| Crystal | Symmetry | Case | Method | Result |
|---|---|---|---|---|
| PtTiSi₂ | Pmn2₁ | biaxially strained by +0.75% in the (001) plane | DFT-r2SCAN | density of states within about 0.2 eV of the Fermi level 0.403 states/eV per atom |
| PtCo₃Te₄ | P2/m | - | r²SCAN+rVV10 | density of states within about 0.2 eV of the Fermi level 0.649 states/eV per atom; spin polarisation near the Fermi level -23.32 %; largest spin moment on one atom 1.573 μB |
| Ru₂Co | P3̄m1 | at the lattice parameters of CoAl₂ | DFT-PBEsol | density of states within about 0.2 eV of the Fermi level 1.555 states/eV per atom; mean Fermi velocity 3.417 10⁵ m/s; spin polarisation near the Fermi level -13.17 %; largest spin moment on one atom 1.442 μB; Drude plasma energy (mean over directions) 7.491 eV; Drude plasma energy (in the basal plane) 8.001 eV |
| Ti₃ZrSi₂Ge₂ | Pm | biaxially strained by -1% in the (001) plane | DFT-PBEsol | density of states within about 0.2 eV of the Fermi level 0.373 states/eV per atom; energy relative to the unstrained cell 2.905 meV/atom; mean in-plane stress, positive in tension -2.588 GPa |